Calculated properties

With G0W0@ωB97X-D3(BJ)//ωB97X-D3(BJ), we obtain for gaseous SiF3(NiPr2) (name: (diisopropylamino)trifluorosilane) (remark: not checked against measurements) a binding energy of occupied level 27 counted down from the HOMO, degenerate levels counted once of 38.1 eV.